cubic CsPbF₃, +0.75% biaxial strain in the (001) plane | PBE+D3 | calculated minimum vertical band gap 2.878 eV